Simulation summary

- Co3CuAl4 in Im-3m: r2SCAN meta-GGA (remark: the magnetic order is undecided) maximum local magnetic moment 0.79 Bohr magnetons, spontaneous magnetization 0.25 T, absolute value of the spin polarization at E_F 16 %, E(lowest non-FM order) − E(FM) 0.0 meV per magnetic atom
- FeSb2 in Pnnm, orthorhombic: r2SCAN meta-GGA maximum local magnetic moment 2.13 Bohr magnetons, spontaneous magnetization 0.00 T, absolute value of the spin polarization at E_F 0.0 %, E(lowest non-FM order) − E(FM) -24 meV per magnetic atom
- GdY2Pd3 in P4/mmm: r2SCAN meta-GGA maximum local magnetic moment 7.11 Bohr magnetons, spontaneous magnetization 0.00 T, absolute value of the spin polarization at E_F 0.0 %, E(lowest non-FM order) − E(FM) -6 meV per magnetic atom
- CaPr2Pd2 in C2/m, monoclinic: r2SCAN meta-GGA (remark: 4f moments left out) maximum local magnetic moment 0.10 Bohr magnetons, spontaneous magnetization 0.05 T, absolute value of the spin polarization at E_F 3 %, E(lowest non-FM order) − E(FM) 20 meV per magnetic atom
- LiCo2Ge in Fm-3m, cubic: r2SCAN meta-GGA maximum local magnetic moment 0.60 Bohr magnetons, spontaneous magnetization 0.00 T, absolute value of the spin polarization at E_F 0.0 %, E(lowest non-FM order) − E(FM) -6 meV per magnetic atom
- beta-FeSe in P4/nmm, tetragonal: r2SCAN+rVV10 maximum local magnetic moment 3.05 Bohr magnetons, spontaneous magnetization 0.00 T, E(lowest non-FM order) − E(FM) -355 meV per magnetic atom
- gamma′-WCo3: DFT (PBE) maximum local magnetic moment 0.32 Bohr magnetons, spontaneous magnetization 0.19 T, absolute value of the spin polarization at E_F 15 %, E(lowest non-FM order) − E(FM) 5 meV per magnetic atom
- La3Co4Ge2Si2 in I4/mmm, tetragonal: r2SCAN meta-GGA maximum local magnetic moment 1.04 Bohr magnetons, spontaneous magnetization 0.00 T, absolute value of the spin polarization at E_F 0.0 %, E(lowest non-FM order) − E(FM) -10 meV per magnetic atom
- LaFeGe3 in I4mm: r2SCAN meta-GGA maximum local magnetic moment 1.71 Bohr magnetons, spontaneous magnetization 0.14 T, absolute value of the spin polarization at E_F 6 %, E(lowest non-FM order) − E(FM) 47 meV per magnetic atom
- Co2S in Fm-3m, cubic: DFT (PBE) maximum local magnetic moment 0.14 Bohr magnetons, spontaneous magnetization 0.09 T, absolute value of the spin polarization at E_F 62 %, E(lowest non-FM order) − E(FM) 1 meV per magnetic atom
- Lu3Y2Pt2In in I4cm, tetragonal: r2SCAN meta-GGA maximum local magnetic moment 0.04 Bohr magnetons, spontaneous magnetization 0.03 T, absolute value of the spin polarization at E_F 7 %
- BaPdAl in P63/mmc, hexagonal: r2SCAN meta-GGA maximum local magnetic moment 0.06 Bohr magnetons, spontaneous magnetization 0.05 T, absolute value of the spin polarization at E_F 3 %
- EuScSb in I4/mmm, tetragonal: r2SCAN+rVV10 maximum local magnetic moment 6.97 Bohr magnetons, spontaneous magnetization 1.12 T, absolute value of the spin polarization at E_F 75 %, E(lowest non-FM order) − E(FM) 19 meV per magnetic atom
- NaCl-type CeN: DFT (PBE) maximum local magnetic moment 0.26 Bohr magnetons, spontaneous magnetization 0.11 T, absolute value of the spin polarization at E_F 12 %, E(lowest non-FM order) − E(FM) 2 meV per magnetic atom
- RaEuO2 in R-3m: r2SCAN meta-GGA (remark: the magnetic order is undecided) maximum local magnetic moment 6.58 Bohr magnetons, spontaneous magnetization 1.04 T, absolute value of the spin polarization at E_F 84 %, E(lowest non-FM order) − E(FM) 0.0 meV per magnetic atom
- U2RhHg2 in I4/mmm, tetragonal: r2SCAN meta-GGA maximum local magnetic moment 2.48 Bohr magnetons, spontaneous magnetization 0.00 T, absolute value of the spin polarization at E_F 0.0 %, E(lowest non-FM order) − E(FM) -14 meV per magnetic atom
- BaNi4In in F-43m, cubic: r2SCAN meta-GGA maximum local magnetic moment 0.29 Bohr magnetons, spontaneous magnetization 0.11 T, absolute value of the spin polarization at E_F 57 %, E(lowest non-FM order) − E(FM) 9.5 meV per magnetic atom
- LaThAu in Pnma, orthorhombic: r2SCAN+rVV10 maximum local magnetic moment 0.08 Bohr magnetons, spontaneous magnetization 0.02 T, absolute value of the spin polarization at E_F 0.0 %, E(lowest non-FM order) − E(FM) 2 meV per magnetic atom
- MoFeP2 in P63/mmc, hexagonal: r2SCAN meta-GGA maximum local magnetic moment 1.81 Bohr magnetons, spontaneous magnetization 0.00 T, absolute value of the spin polarization at E_F 0.0 %, E(lowest non-FM order) − E(FM) -10 meV per magnetic atom
- EuGaSiH in P3m1, trigonal: r2SCAN meta-GGA (remark: the magnetic order is undecided) maximum local magnetic moment 6.61 Bohr magnetons, spontaneous magnetization 1.17 T, absolute value of the spin polarization at E_F 14 %, E(lowest non-FM order) − E(FM) 3 meV per magnetic atom
- GdMg2Ni9 in R-3m, rhombohedral: r2SCAN meta-GGA maximum local magnetic moment 7.06 Bohr magnetons, spontaneous magnetization 0.28 T, absolute value of the spin polarization at E_F 51 %, E(lowest non-FM order) − E(FM) -54 meV per magnetic atom
- YBCl in P-3m1, trigonal: r2SCAN+rVV10 maximum local magnetic moment 0.05 Bohr magnetons, spontaneous magnetization 0.03 T, absolute value of the spin polarization at E_F 10 %
- LiLa2MnO6 in P21/c: r2SCAN+U maximum local magnetic moment 2.52 Bohr magnetons, spontaneous magnetization 0.20 T, absolute value of the spin polarization at E_F 100 %, E(lowest non-FM order) − E(FM) 26 meV per magnetic atom
- Ag2CrO2 in P-3m1, trigonal: r2SCAN meta-GGA maximum local magnetic moment 2.30 Bohr magnetons, spontaneous magnetization 0.49 T, absolute value of the spin polarization at E_F 84 %, E(lowest non-FM order) − E(FM) 5 meV per magnetic atom
- Sr2MnFeO6 in P4/mmm, tetragonal: r2SCAN+U maximum local magnetic moment 3.52 Bohr magnetons, spontaneous magnetization 0.75 T, absolute value of the spin polarization at E_F 26 %, E(lowest non-FM order) − E(FM) 34 meV per magnetic atom
- LaMo6Se8 in R-3, rhombohedral: r2SCAN meta-GGA (remark: the magnetic order is undecided) maximum local magnetic moment 0.06 Bohr magnetons, spontaneous magnetization 0.03 T, absolute value of the spin polarization at E_F 14 %, E(lowest non-FM order) − E(FM) 1 meV per magnetic atom
- GdSCl in Pmmn, orthorhombic: r2SCAN+rVV10 maximum local magnetic moment 6.95 Bohr magnetons, spontaneous magnetization 0.00 T, E(lowest non-FM order) − E(FM) -4 meV per magnetic atom
- CaFe2Si2 in I4/mmm: r2SCAN meta-GGA maximum local magnetic moment 2.35 Bohr magnetons, spontaneous magnetization 0.00 T, absolute value of the spin polarization at E_F 0.0 %, E(lowest non-FM order) − E(FM) -7 meV per magnetic atom
- TaMoS4 in Pmma: r2SCAN meta-GGA maximum local magnetic moment 0.27 Bohr magnetons, spontaneous magnetization 0.00 T, E(lowest non-FM order) − E(FM) -13.4 meV per magnetic atom
- FeRuP in Pnma, orthorhombic: r2SCAN meta-GGA maximum local magnetic moment 1.71 Bohr magnetons, spontaneous magnetization 0.00 T, absolute value of the spin polarization at E_F 0.0 %, E(lowest non-FM order) − E(FM) -40 meV per magnetic atom
- PaPt2Sn in Fm-3m, cubic: r2SCAN meta-GGA (remark: the magnetic order is undecided) maximum local magnetic moment 0.26 Bohr magnetons, spontaneous magnetization 0.06 T, absolute value of the spin polarization at E_F 4 %, E(lowest non-FM order) − E(FM) 3 meV per magnetic atom
- V4GaGe2Si in I4/mcm: r2SCAN meta-GGA maximum local magnetic moment 1.17 Bohr magnetons, spontaneous magnetization 0.00 T, absolute value of the spin polarization at E_F 0.0 %, E(lowest non-FM order) − E(FM) -35.8 meV per magnetic atom